Simulation summary

Compound  System  Functional  Remark  Result
amorphous oxide of In and Zn in the atomic ratio 5:1  In atom (bonded to 5 O and 1 H; to 6 O without the defect; 2.00 Å from the defect) at an O vacancy with one H 2.8 Å away (charge -1; as H on metal; the missing O was bonded to 2 In and 1 Zn; the metals nearest to the vacant site are In at 1.8 Å, Zn at 1.9 Å, In at 2.5 Å, Zn at 2.7 Å and In at 3.6 Å)  HSE06 on r2SCAN geometries  such values missed their lab check, which had only other elements; a learned potential made the glass; it may ionize in a larger cell; metals trap two of the electrons, and in HSE06 such forms are almost never as stable as charge +1; the sign means little, as η is near 1  C_Q (e²qQ/h) of ¹¹⁵In -105 MHz
amorphous oxide of In and Zn in the atomic ratio 2:1  In atom (neighbours O at 2.08, 2.10, 2.11, 2.14 and 2.63 Å; H at 1.98 Å; nearest metal In at 3.31 Å; 1.98 Å from the defect) at an O vacancy holding two H (charge +2; as one H on metal and a hydroxyl; the missing O was bonded to 3 In and 1 Zn; nearest metals In at 2.1 Å, In at 2.1 Å, In at 2.6 Å, Zn at 2.9 Å and In at 3.2 Å)  LAK on r2SCAN geometries  such values missed their lab check, which had only other elements; a learned potential made the glass  C_Q (e²qQ/h) of ¹¹⁵In 197 MHz; electric-field-gradient (EFG) asymmetry η 0.79
amorphous In-Ga-Zn-O (In:Ga:Zn = 3:2:1)  In atom (bonded to 5 O; 2.68 Å from the defect) at interstitial H (charge -1; as H on metal; nearest metals In at 1.9 Å, In at 2.2 Å, In at 2.7 Å, In at 2.8 Å and Ga at 2.9 Å)  LAK on r2SCAN geometries  such values missed their lab check, which had only other elements; a learned potential made the glass; usually not the lowest form at this charge  C_Q (e²qQ/h) of ¹¹⁵In 267 MHz
amorphous-phase In$_2$O$_3$  In atom (with a share of the trapped electrons; neighbours O at 2.13, 2.23, 2.27 and 2.31 Å; nearest metal In at 2.85 Å; 1.89 Å from the defect) at an O vacancy holding one H (charge -1; as H on metal; the missing O was bonded to 3 In; nearest metals In at 1.7 Å, In at 1.9 Å, In at 2.2 Å, In at 3.3 Å and In at 3.7 Å)  DFT (r2SCAN)  such values missed their lab check, which had only other elements; a learned potential made the glass; the structure isn't a minimum in HSE06; it may ionize in a larger cell; metals trap two of the electrons, and in HSE06 such forms are almost never as stable as charge +1  C_Q (e²qQ/h) of ¹¹⁵In 208 MHz; electric-field-gradient (EFG) asymmetry η 0.61